First-principles data

Within r2SCAN with HSE06 band edges, a Cd-on-Cu antisite in černýite (Cu2CdSnS4) (at the chemical potential limit most favorable to the defect) is found to have a formation energy with Fermi level at valence band top (charge +1) of -0.20 eV and a formation energy with Fermi level at valence band top (charge 0) of 0.85 eV.